Computed values

formula & symmetry & case & functional & remark & result \\
\hline
platinum monosilicide(101) slab & I4/mcm, #140 & 8.0 Å film & hybrid DFT (HSE06) & doubtful: it includes the strain energy of another functional's geometry & specific surface energy 1.6 J/m² \\
Ga3Al4N7 & R-3m, #166 & indium at the gallium position (site 1 of 2), 16.7% In & DD-RSH-CAM+SOC & - & calculated maximum bandgap in the neighbourhood of the Fermi energy 4.563 eV; calculated highest occupied to lowest unoccupied eigenvalue gap 4.563 eV \\
TiPd2 & I4/mmm, #139 & - & DFT (LDA) & - & density of states within about 0.4 eV of the Fermi energy 0.664 states/eV per atom \\
GaAl5P6 & P31m, #157 & silicon at the phosphorus position (site 2 of 3), 1 in 18 & DFT (PBEsol) & - & substitutional energy 2.7 eV \\
bixbyite gadolinium sesquioxide & - & potassium at the gadolinium position (site 1 of 2), 1 in 16 & DFT (r2SCAN) & - & net spin magnetic moment per cell 103 μB; maximum local spin moment 6.891 μB \\
Hf2MnIr(110) slab & P4/mmm, #123 & 6.7 Å film & hybrid DFT (HSE06) & - & density of states within about 0.2 eV of the Fermi energy 0.495 states/eV per atom; degree of spin polarisation around EF -24.24 %; maximum local spin moment 3.935 μB \\
NbMo2Se2Te4 & P3m1, #156 & - & rVV10 & - & density of states within about 0.4 eV of the Fermi energy 0.539 states/eV per atom \\
MgPd2Cu & I4/mmm, #139 & platinum at the palladium position (site 1 of 2), 1 in 16 & hybrid DFT (HSE06) & - & density of states within about 0.4 eV of the Fermi energy 0.180 states/eV per atom \\